First-principles data

[DFT (r2SCAN)] YRhInGa4 (space group #123), neutral In-on-Rh antisite defect (InRh), supercell size: 28 atoms: DOS near EF (about ±0.4 eV) = 0.333 states/eV per atom
[HSE12] PbClI (space group P3m1), sheet, 4 layers: calculated Eg = 3.51 eV
[rVV10+SOC] NpI3 (space group Cmcm), sheet, 2 layers: maximum local spin moment = 3.712 μB, highest atom-resolved orbital moment mL in absolute value = 3.068 μB
[hybrid DFT (HSE06)] ordered Zr0.5Ti0.5Si0.75Ge0.25Te (space group #42) (remark: doubtful: it relaxed to a cell whose proportions differ from the given one's by over 8%): calculated Eg = 0.00 eV
[DFT (r2SCAN)] TlYbS2 (space group #166), neutral interstitial H atom (H_i), supercell size: 28 atoms: largest displacement of a host atom = 0.386 Å
[BEEF-vdW] In5SnSb3Te (space group #1) (remark: doubtful: it includes the strain energy of another functional's geometry): ΔEf = -0.10 eV per atom
[hybrid DFT (HSE06)] NiAs-type BaO (space group P63/mmc): length of lattice vector a = 3.781 Å, length of lattice vector c = 6.592 Å, calculated density = 6.237 g cm⁻³, average nearest-neighbour interatomic distance = 2.735 Å, mean bond length at the O site for 6-fold coordination = 2.735 Å; vs experiment: BaO (rock salt, Fm-3m): density 6.001 g/cm³ (296 K, X-ray density)
[vdW-DF2] TaRhP (001) (space group #62), 3.6 Å thick (remark: doubtful: it includes the strain energy of another functional's geometry): surface energy γ = 1.52 J m⁻²
[r2SCAN+D3(BJ)-ATM] Rb2OsF6 (space group Fm-3m), (110) surface, 12.2 Å film: maximum local spin moment = 1.192 μB
[MACE-MPA-0 (machine-learned potential)] ordered In0.5Ga0.5Sb (space group #21), neutral Ga monovacancy (VGa) (site 2 of 2), pure-element reservoirs, 36-atom supercell: formation energy E_f = 0.45 eV
[DFT (r2SCAN)] CaF2-type CoSi2: DOS near EF (about ±0.4 eV) = 0.360 states/eV per atom
[hybrid DFT (HSE06)] CdZn4Se2Te3 (space group Cm), neutral Se vacancy (next to 2 Cd and 2 Zn), 30-atom cell, from the pure elements (remark: doubtful: it includes the strain energy of another functional's geometry): formation energy E_f = 3.01 eV
[r2SCAN+rVV10] ordered AlTeCl0.5I0.5 (space group #1): harmonic average of the effective mass of holes over crystal directions = 0.692 m_e
[WC] Al5N4As (space group #8), Si substituting for Al (SiAl) (next to 4 N), 1 in every 15 substituted: DOS near EF (about ±0.4 eV) = 0.077 states/eV per atom
[r2SCAN+rVV10] Sc2NiAs (010) (space group #38), 9.1 Å thick: DOS near EF (about ±0.2 eV) = 0.823 states/eV per atom
[DFT (PBEsol)] SrPb2B3P3O15 (space group C2): ΔEf = -2.39 eV per atom